r2SCAN+rVV10 run on tetragonal (P42/nmc) Hf0.5Zr0.5O2 with Ba on 6.25% of the cation sites and W on 6.25% of the cation sites, stress-free, one quasi-random Hf14Zr14Ba2W2O64 cell (remark: the tetragonal cell is distorted, and is tetragonal only on average) finished: mean Bader charge of Ba = 1.55 e, mean Bader charge of Hf = 2.73 e, mean Bader charge of Zr = 2.69 e, mean Bader charge of W = 3.09 e, mean Bader charge of O = -1.33 e
r2SCAN+rVV10 run on polar orthorhombic (Pca21) HfO₂ with Ba on 6.25% of the cation sites and compensating vacancies on 3.12% of the O sites, epitaxially strained to the (001) plane of the polar phase at 0% biaxial strain, in its own lowest-energy orientation, single Hf₃₀Ba₂O₆₂ SQS finished: mean Bader charge of Ba = 1.53 e, mean Bader charge of Hf = 2.72 e, mean Bader charge of O = -1.36 e
r2SCAN+rVV10 run on m-phase HfO₂ (P21/c) containing barium at 3.12% and tungsten at 3.12% of all cations, zero stress, one Hf₃₀BaWO₆₄ special quasirandom structure (SQS) finished: mean Bader charge of Ba = 1.53 e, mean Bader charge of Hf = 2.72 e, mean Bader charge of W = 3.13 e, mean Bader charge of O = -1.35 e
r2SCAN+rVV10 run on antipolar orthorhombic (Pbca) Hf0.75Zr0.25O2 with Ba on 6.25% of the cation sites and compensating vacancies on 3.12% of the O sites, stress-free, one quasi-random Hf23Zr7Ba2O62 cell finished: mean Bader charge of Ba = 1.54 e, mean Bader charge of Hf = 2.72 e, mean Bader charge of Zr = 2.67 e, mean Bader charge of O = -1.36 e